Calculated properties

Q: What does DFT-r2SCAN give for a (2 0 1)-oriented surface of tetragonal Tb$_2$Ni$_2$Sn in P4/mbm (outermost layer Ni, subsurface Tb)?
A: The work function Φ is 3.62 eV.

Task: estimate the DFT-HSE06 result for a (0 1 0)-oriented surface of orthorhombic Ca$_2$SnO$_4$ in Pbam (outermost layer O, subsurface Ca, from the bulk band edges).
Answer: electron affinity (EA) 1.45 eV

Q: What does r²SCAN+rVV10 with HSE06 band edges give for Ge vacancy in BaGeSiS4 in P21/m?
A: The (2+/0) level relative to the valence band maximum is 0.71 eV, the (2+/0) level's depth below the conduction band minimum is 2.69 eV, the (0/2−) level relative to the valence band maximum is 1.24 eV and the (0/2−) level's depth below the conduction band minimum is 2.16 eV.

Q: What does r²SCAN with HSE06 band edges give for interstitial O in Tb3WO6(BO3) in P63?
A: The unpaired electron number in the q = +2 state is 0.00, the unpaired electron number in the q = +1 state is 1, the unpaired electron number in the q = 0 state is 0.00 and the unpaired electron number in the q = -2 state is 0.00.